Crystal  Symmetry  Functional  Range of the plasma energy ħω_p over all directions (highest minus lowest) [eV]
CaTe2Br  Cmcm  derived from a sum over the Fermi surface (r²SCAN on LDA's structure, without spin-orbit coupling)  8.10
Hf2BCl2  P-3m1  r²SCAN+rVV10  4.34